{"compound": "ordered SrPd2AsSb0.5P0.5", "space_group": "P4mm", "system": "neutral arsenic-on-palladium antisite (As_{Pd}) (next to 2 As and 2 P), vs. pure elements, 30 atoms/cell", "method": "LAK", "remark": "doubtful: it includes the strain energy of another functional's geometry", "energy of formation [eV]": 2.1}